{"formula": "isolated slab with 6 metal-atom layers built from bulk P42/nmc HfO2 in the (101) orientation", "case": "indexed on a 3.6 × 3.6 × 5.2 Å cell, with 2 H2O taken up on each face, doped with 2 N for O and 1 O vacancy per 45 Å² cell, dopants in the outermost cation layer at the face with the lower vacuum level before doping", "xc": "r²SCAN+rVV10", "remark": "not checked against measurements; the doped film is only metastable", "shortest N–V_O distance [angstrom]": 3.48, "minimum distance between nitrogen atoms [angstrom]": 3.86, "shortest distance from O vacancy to N [Å]": 2.82, "mean change in the vectors of bonds distant from the dopant sites [angstrom]": 0.15}